r2SCAN run on RhNbTa2 in Ama2, orthorhombic finished: density of states at the Fermi energy = 0.42 per eV per atom
r2SCAN run on Hf3TiRh4 in P4/mmm finished: density of states at the Fermi energy = 0.89 per eV per atom
r2SCAN run on YSi in P2_1/m, monoclinic finished: density of states at the Fermi energy = 0.45 per eV per atom
r2SCAN run on Sn2CuZr in P4/nmm, tetragonal finished: density of states at the Fermi energy = 0.49 per eV per atom